rev-vdW-DF2//r²SCAN+rVV10 run on Si(100)-(2×1) slab fully F-capped at the dimers, one F per dimer atom, etch step (*Ge)SiF3 + HF(g) → *GeH + SiF4(g) (HF breaking the last Si-Ge back bond; once the site has reacted with 2 F2; Ge in place of three of the site's Si neighbours), A = 1.18 nm² per surface cell (remark: not checked against measurements) finished: adsorption energy before reaction (negative if bound) = -0.37 eV, ΔE_rxn (separated reactants → separated products) = -1.16 eV
rev-vdW-DF2//r²SCAN+rVV10 run on α-cristobalite SiO2(101) with 4.9 single silanols per nm², etch step (*CH2)2(*O)SiF + CH3F(g) → (*CH2)(*O)SiF2 + *CH2(CH3) (CH3F breaking the Si-C back bond; CH2 in place of two of the site's O neighbours), 1.63 nm² cell (remark: not checked against measurements) finished: adsorption energy before reaction (negative if bound) = -0.40 eV, energy of reaction, separated reactants to product = 1.37 eV, reaction energy ΔE = E(product) − E(separated reactants), most favorable site found = -1.12 eV